Calculated properties

r2SCAN run on Cr2FeS4 [Fd-3m], neutral interstitial S, 28-atom host supercell (remark: doubtful: the result may owe much to the strain of another method's geometry) finished: total spin magnetic moment of the cell = 9.899 Bohr magnetons
AM05 run on Ge3Si3N8 [R3], O dopant on a N site (next to 3 Si), 1 out of 16 (remark: doubtful: it includes the strain energy of another functional's geometry) finished: energy of substitution = 0.45 eV
LDA run on Bi4Sb2Te9, two-dimensional (2D) nanosheet finished: ionization energy = 5.41 eV
LDA run on ScInS3 [Cm], (010) surface, 7.6 Å film finished: calculated direct gap E_g,dir = 1.370 eV
LDA run on WNbS4 [C2/m], two-dimensional (2D) nanosheet, 2 layers thick finished: DOS within ~0.2 eV of E_F = 0.463 states/eV per atom
r2SCAN run on Co3Ti3GeSi2 [P-62m] finished: DOS within ~0.4 eV of E_F = 0.624 states/eV per atom
SevenNet-0+D3(BJ) (machine-learned potential) run on TiHfSr2O6 [P4/mmm] finished: enthalpy of formation = -3.37 eV/atom
r2SCAN run on ZnCdS2 [P-4m2], Al dopant on a Cd site, 1 out of 8 finished: energy of substitution = 0.35 eV
rev-vdW-DF2 run on GeSe2 [P-3m1], Al dopant on a Ge site, 1 out of 9 finished: energy of substitution = -1.33 eV
HSEsol run on GePtS2Se2 [P2/m], two-dimensional (2D) nanosheet, 1L nanosheet finished: E_vac − E_CBM = 4.75 eV
r2SCAN+rVV10 run on SnGeS2Se2 [Pm], two-dimensional (2D) nanosheet, 3 layers thick (remark: doubtful) finished: ionization energy = 5.79 eV
MACE-MPA-0 (machine-learned potential) run on ZnNiLaSi [Cmmm] finished: V/N = 19.1 Å³/atom